Simulation summary

| compound | symmetry | system | theory | remark | result |
|---|---|---|---|---|---|
| trigonal In$_3$PAs$_2$ | #156 | neutral $\mathrm{Vac_{P}}$, 24-atom cell | DFT-PBE | doubtful: the moment doesn't fit the electron count, so bands are partly filled on this k-mesh | total magnetic moment per cell 0.758 μB; largest local magnetic moment (spin contribution) 0.052 μB |
| orthorhombic HfTiGe$_2$O$_8$ | #71 | neutral $\mathrm{Vac_{O}}$ (next to 1 Ge, 1 Hf and 1 Ti), 36-atom cell, from the pure elements | PW91 | doubtful: it includes the strain energy of another functional's geometry | E$_f$ 4.63 eV |